Computed values

Ra4CaCu2O9C (space group Amm2) by r2SCAN (remark: Its Cu is formally divalent, but has no moment here. Opposed spins weren't tried, and may lie lower and have a far wider gap, so this state and its values may be false) → conduction-band effective mass 1.10 mₑ
ordered MgTe0.5S0.5 (space group P3m1) by r²SCAN+rVV10 → conduction-band effective mass 0.27 mₑ
Sr2OClF (space group C2/m) by r2SCAN → conduction-band effective mass 0.50 mₑ
La2O3 (space group R-3c) by r2SCAN → conduction-band effective mass 0.66 mₑ